Simulation summary

We ran r2SCAN on SrMgP3O2N5 (space group P21/c) (at 600 K) and found that its wavenumber below which modes carry 50% of the heat in a polycrystal with 100 nm grains is 75 cm-1 and its wavenumber below which modes carry 90% of the heat in a polycrystal with 100 nm grains is 488 cm-1.

When conduction-band electrons in rankinite (tricalcium disilicate) is calculated with r²SCAN+SOC, the thermopower at 300 K for a doping level of 1e+18 cm⁻³ is -415 μV/K, the thermopower at 300 K for a doping level of 1e+19 cm⁻³ is -223 μV/K and the thermopower at 300 K for a doping level of 1e+20 cm⁻³ is -73 μV/K.

When BiAu2 (space group Fd-3m) is calculated with PBEsol+SOC, the room-temperature resistivity is 45.0 uOhm cm.

When p-type conduction in zinc tantalate (space group P4_2/mnm) is calculated with r²SCAN+SOC, the thermopower at 900 K for a doping level of 1e+18 cm⁻³ is 774 μV/K, the thermopower at 900 K for a doping level of 1e+19 cm⁻³ is 575 μV/K, the thermopower at 900 K for a doping level of 1e+20 cm⁻³ is 379 μV/K and the thermopower at 900 K for a doping level of 1e+21 cm⁻³ is 200 μV/K.

We ran r²SCAN+rVV10 on ordered Ag3Ta0.5Nb0.5S4 (space group P-4m2) (at 300 K) and found that its lattice thermal conductivity is 1.5 W/m·K, its isotopically pure lattice thermal conductivity is 1.5 W/m·K, its phonon thermal conductivity κph in grains of size 100 nm is 1.0 W/m·K, its thermal diffusivity due to phonons is 1.1 mm²/s, its CV/V is 1.40 MJ/(m³ K) and its anharmonic phonon linewidth as a percentage of phonon frequency (weighted by heat capacity) is 4.4.

When YAg3S3 (space group R-3) is calculated with r²SCAN+SOC, the intrinsic carrier concentration at 900 K is 4.1e+15 cm⁻³.

We ran r2SCAN on Gd2MoO6 (space group I-42m) (remark: without LO-TO splitting) and found that its highest phonon wavenumber at q = 0 (without LO–TO splitting) is 959 cm-1.

We ran r2SCAN on zircon-type lutetium phosphate (space group I4_1/amd) (at 300 K) and found that its cubic-to-harmonic force ratio in percent at classical thermal displacements is 13, its Γ_4ph as a percentage of Γ_total for heat-carrying phonons is 5 and its 100 × κC/(κP + κC) is 2.

We ran r2SCAN on Heusler AlCu2Sc and found that its room-temperature resistivity is 14.0 uOhm cm.

We ran r²SCAN+U on Al3CoO6 (space group R3) (at 600 K) and found that its wavenumber below which modes carry 50% of the heat in a polycrystal with 100 nm grains is 182 cm-1 and its wavenumber below which modes carry 90% of the heat in a polycrystal with 100 nm grains is 407 cm-1.

When β-copper(I) iodide (space group P6_3mc) is calculated with r2SCAN (remark: signs depend on the cell's orientation), the d31 (SHG) is 3.06 pm/V and the d33 (SHG) is -1.30 pm/V.

When p-type conduction in ordered Mg0.25Hg0.5Cd0.25S (space group I-42m) is calculated with r²SCAN+SOC (remark: The undoped crystal's own electrons and holes change the coefficient by 10 μV/K or more up to 10¹⁸ per cm³ at 900 K, and the second set's often at heavier doping and lower temperature too. Those values hang on the gap, and on giving electrons and holes the same relaxation time. r2SCAN usually makes a gap too narrow. HSE06 gives these bands a gap of 1.74 eV), the thermopower at 300 K for a doping level of 1e+18 cm⁻³ is 583 μV/K, the thermopower at 300 K for a doping level of 1e+19 cm⁻³ is 386 μV/K, the thermopower at 300 K for a doping level of 1e+20 cm⁻³ is 205 μV/K and the thermopower at 300 K for a doping level of 1e+21 cm⁻³ is 77 μV/K.